Simulation summary

[HSE06 on r2SCAN geometries] amorphous InGaZnO4 of low density (5.53 g/cm³), In atom (neighbours O at 2.09, 2.15, 2.18, 2.20, 2.25 and 2.26 Å; nearest metal Ga at 2.79 Å; 4.91 Å from the defect) at an O vacancy holding one H (charge 0; as H on metal; the missing O was bonded to 2 In and 1 Zn; nearest metals In at 1.9 Å, In at 2.3 Å, Zn at 2.4 Å, In at 3.2 Å and Zn at 3.3 Å) (remark: not checked against measurements; a learned potential made the glass; this method's Ga and In couplings were 30 to 70% too small in two measured radicals; the isotropic part lacks core polarization; this form is never the stable one in HSE06): isotropic ¹¹⁵In hyperfine coupling = 70.2 MHz, principal ¹¹⁵In hyperfine value (smallest in size) = 69.1 MHz, principal ¹¹⁵In hyperfine value (middle in size) = 69.7 MHz, principal ¹¹⁵In hyperfine value (largest in size) = 71.7 MHz
[LAK on r2SCAN geometries] amorphous In-Ga-Zn oxide (In:Ga:Zn = 4:1:1), In atom (neighbours O at 2.11, 2.13, 2.15, 2.18 and 2.19 Å; nearest metal In at 3.01 Å; 2.7 Å from the defect) at an O vacancy (charge +1; the missing O was bonded to 3 In; nearest metals In at 1.8 Å, In at 2.3 Å, In at 2.7 Å, In at 3.8 Å and In at 3.9 Å) (remark: not checked against measurements; a learned potential made the glass; it may ionize in a larger cell; the isotropic part lacks core polarization; this form is never the stable one in HSE06): isotropic ¹¹⁵In hyperfine coupling = 151 MHz, principal ¹¹⁵In hyperfine value (smallest in size) = 144 MHz, principal ¹¹⁵In hyperfine value (middle in size) = 144 MHz, principal ¹¹⁵In hyperfine value (largest in size) = 166 MHz
[r2SCAN] amorphous indium-zinc oxide (1:2 In:Zn), In atom (neighbours O at 2.13, 2.14, 2.15, 2.15, 2.27 and 2.36 Å; nearest metal Zn at 3.08 Å; 6.1 Å from the defect) at an O vacancy holding one H (charge 0; as H on metal; the missing O was bonded to 4 Zn; nearest metals Zn at 1.7 Å, Zn at 1.8 Å, Zn at 2.3 Å, Zn at 3.2 Å and Zn at 3.4 Å) (remark: not checked against measurements; a learned potential made the glass; this method's Ga and In couplings were 30 to 70% too small in two measured radicals; the isotropic part lacks core polarization; this form is never the stable one in HSE06): isotropic ¹¹⁵In hyperfine coupling = 33.3 MHz, principal ¹¹⁵In hyperfine value (smallest in size) = 32.7 MHz, principal ¹¹⁵In hyperfine value (middle in size) = 33.0 MHz, principal ¹¹⁵In hyperfine value (largest in size) = 34.4 MHz
[r2SCAN] amorphous indium gallium zinc oxide with an atomic ratio of In:Ga:Zn = 4:2:3, In atom (neighbours O at 2.04, 2.13, 2.14 and 2.15 Å; nearest metal Ga at 2.90 Å; 1.95 Å from the defect) at an O vacancy (charge +1; the missing O was bonded to 1 In, 1 Ga and 1 Zn; nearest metals Ga at 1.7 Å, In at 2.0 Å, Zn at 2.3 Å, In at 3.2 Å and Zn at 3.4 Å) (remark: not checked against measurements; a learned potential made the glass; this method's Ga and In couplings were 30 to 70% too small in two measured radicals; the isotropic part lacks core polarization; this form is never the stable one in HSE06): isotropic ¹¹⁵In hyperfine coupling = 683 MHz, principal ¹¹⁵In hyperfine value (smallest in size) = 633 MHz, principal ¹¹⁵In hyperfine value (middle in size) = 636 MHz, principal ¹¹⁵In hyperfine value (largest in size) = 778 MHz
[r2SCAN] amorphous indium-gallium oxide (3:1 In:Ga), In atom (neighbours O at 2.15, 2.22, 2.25, 2.26, 2.28 and 2.31 Å; nearest metal In at 3.31 Å; 4.7 Å from the defect) at an O vacancy (charge +1; the missing O was bonded to 3 In and 1 Ga; nearest metals Ga at 1.9 Å, In at 2.1 Å, In at 2.4 Å, In at 2.5 Å and In at 3.7 Å) (remark: not checked against measurements; a learned potential made the glass; this method's Ga and In couplings were 30 to 70% too small in two measured radicals; the isotropic part lacks core polarization; this form is never the stable one in HSE06): isotropic ¹¹⁵In hyperfine coupling = 110 MHz, principal ¹¹⁵In hyperfine value (smallest in size) = 105 MHz, principal ¹¹⁵In hyperfine value (middle in size) = 106 MHz, principal ¹¹⁵In hyperfine value (largest in size) = 118 MHz
[LAK on r2SCAN geometries] amorphous indium-zinc oxide (1:1 In:Zn), In atom (neighbours O at 2.04, 2.13, 2.16, 2.25 and 2.33 Å; nearest metal Zn at 3.01 Å; 5.35 Å from the defect) at an O vacancy (charge +1; the missing O was bonded to 2 In and 1 Zn; nearest metals In at 2.0 Å, Zn at 2.1 Å, In at 2.3 Å, In at 3.1 Å and Zn at 3.8 Å) (remark: not checked against measurements; a learned potential made the glass; it may ionize in a larger cell; the isotropic part lacks core polarization; this form is never the stable one in HSE06): isotropic ¹¹⁵In hyperfine coupling = 52.0 MHz, principal ¹¹⁵In hyperfine value (smallest in size) = 50.7 MHz, principal ¹¹⁵In hyperfine value (middle in size) = 51.2 MHz, principal ¹¹⁵In hyperfine value (largest in size) = 54.3 MHz
[r2SCAN] amorphous indium gallium zinc oxide with an atomic ratio of In:Ga:Zn = 1:1:2, In atom (neighbours O at 2.13, 2.14, 2.16, 2.19, 2.25 and 2.39 Å; nearest metal In at 2.98 Å; 5.56 Å from the defect) at an O vacancy holding one H (charge 0; as H on metal; the missing O was bonded to 1 In and 2 Zn; nearest metals Zn at 1.8 Å, Zn at 2.2 Å, Zn at 2.8 Å, In at 3.0 Å and Zn at 3.3 Å) (remark: not checked against measurements; a learned potential made the glass; it may ionize in a larger cell; this method's Ga and In couplings were 30 to 70% too small in two measured radicals; the isotropic part lacks core polarization; this form is never the stable one in HSE06): isotropic ¹¹⁵In hyperfine coupling = 207 MHz, principal ¹¹⁵In hyperfine value (smallest in size) = 204 MHz, principal ¹¹⁵In hyperfine value (middle in size) = 204 MHz, principal ¹¹⁵In hyperfine value (largest in size) = 213 MHz
[HSE06 on r2SCAN geometries] amorphous In-Ga-Zn oxide (In:Ga:Zn = 1:3:6), In atom (neighbours O at 2.06, 2.09, 2.15, 2.15 and 2.20 Å; nearest metal Zn at 2.97 Å; 5.11 Å from the defect) at an O vacancy holding one H (charge 0; as H on metal; the missing O was bonded to 1 In, 2 Ga and 1 Zn; nearest metals Ga at 1.7 Å, Ga at 1.9 Å, Zn at 1.9 Å, In at 2.6 Å and Ga at 3.2 Å) (remark: not checked against measurements; a learned potential made the glass; this method's Ga and In couplings were 30 to 70% too small in two measured radicals; the isotropic part lacks core polarization; this form is never the stable one in HSE06): isotropic ¹¹⁵In hyperfine coupling = 67.0 MHz, principal ¹¹⁵In hyperfine value (smallest in size) = 63.9 MHz, principal ¹¹⁵In hyperfine value (middle in size) = 64.4 MHz, principal ¹¹⁵In hyperfine value (largest in size) = 72.7 MHz